First-principles data

Calculations on CdZn4Te5 (I-4m2) (at 2 GPa) with PBEsol yield a computed band-gap energy of 1.21 eV.
Calculations on ZrHf3O8 (#115) with RPBE yield a computed band-gap energy of 4.37 eV.
Calculations on calcite-type CrBO3 (magnetic moments reversed on every other (0001) plane) with PBEsol yield a computed band-gap energy of 1.31 eV.
Calculations on zinc-blende SnC with r2SCAN yield a computed band-gap energy of 1.06 eV.
Calculations on LiAu4 (#166) (biaxial ε_∥ = -1%, (0001) plane) with r2SCAN yield a computed band-gap energy of 0.00 eV.
With optB88-vdW, we obtain for Mo2W2S3Se5 (#156) (biaxial ε_∥ = -0.75%, (0001) plane) a computed band-gap energy of 0.72 eV.
With LDA, we obtain for Zn7S6Se (#44) (biaxial ε_∥ = -0.5%, (001) plane) a computed band-gap energy of 2.03 eV.
With PBE, we obtain for a nanosheet of ScBiSnSe4 a computed band-gap energy of 0.94 eV.